Nb6Mo5Mn (Immm); r2SCAN; density of states within about 0.4 eV of the Fermi level 0.658 states/eV per atom
UFe4Al8 (C2/m, #12), point defect Cd_{Al} (12-fold site), 1 out of 16; HSE06; density of states within about 0.4 eV of the Fermi level 0.327 states/eV per atom; spin polarisation near the Fermi level -16.08 %; net spin moment of the cell 21.99 μB; largest spin moment on one atom 2.619 μB
HfZrSe2Te2 (P3m1); rVV10; density of states within about 0.4 eV of the Fermi level 0.259 states/eV per atom
Pt$_5$AlSn (No. 123), neutral H interstitial ($\mathrm{H_{i}}$), 28-atom supercell; HSE06; density of states within about 0.4 eV of the Fermi level 0.277 states/eV per atom
Ti2Rh (I4/mmm), Ta substituting for Rh, 1 in 9; r2SCAN; density of states within about 0.4 eV of the Fermi level 0.854 states/eV per atom
ZrPd6Au2 (C2/m), neutral Zr vacancy, 36-atom cell; r2SCAN; density of states within about 0.4 eV of the Fermi level 0.679 states/eV per atom
Ca$_2$Pt$_2$GaSn$_3$ (No. 8), neutral Ca antisite on the Pt site (CaPt) (next to 3 Ca, 2 Ga and 4 Sn), 32-atom supercell; PBEsol; density of states within about 0.4 eV of the Fermi level 0.382 states/eV per atom
VMoMn4 (F-43m), neutral Mo vacancy, 24-atom cell; r2SCAN+rVV10; density of states within about 0.4 eV of the Fermi level 1.268 states/eV per atom
Sc$_2$RuBi (No. 123); PBEsol; density of states within about 0.4 eV of the Fermi level 0.386 states/eV per atom
Hf$_5$Se$_4$ (No. 87), neutral Hf vacancy defect (VHf) (12-fold site), 27-atom supercell; r2SCAN; density of states within about 0.4 eV of the Fermi level 0.491 states/eV per atom
Hf$_3$Zr$_3$ZnBi$_2$ (No. 157); r2SCAN; density of states within about 0.4 eV of the Fermi level 0.560 states/eV per atom
Au$_7$Al$_5$ (No. 12), Si-for-Al substitution (SiAl) (12-fold site), substitution level 1/15; r2SCAN+D3(BJ)-ATM; density of states within about 0.4 eV of the Fermi level 0.257 states/eV per atom
B2 NiMn (Pm-3m), Hf substituting for Ni, 1 in 16; r2SCAN+rVV10; density of states within about 0.4 eV of the Fermi level 0.471 states/eV per atom; spin polarisation near the Fermi level -29.57 %; net spin moment of the cell 72.73 μB; largest spin moment on one atom 3.841 μB
Y$_5$Si$_3$ (No. 193), Pd-for-Y substitution (PdY) (8-fold site), 10% Pd doping; r2SCAN; density of states within about 0.4 eV of the Fermi level 0.558 states/eV per atom
Fe$_3$Co$_4$Pt (No. 139), neutral Fe antisite on the Pt site (FePt), 32-atom supercell; HSE06; density of states within about 0.4 eV of the Fermi level 0.268 states/eV per atom; spin polarisation near the Fermi level -20.02 %; net spin moment of the cell 70.58 μB; largest spin moment on one atom 3.398 μB
Sr$_2$HgPd$_4$Sb$_3$ (No. 115); r2SCAN; density of states within about 0.4 eV of the Fermi level 0.430 states/eV per atom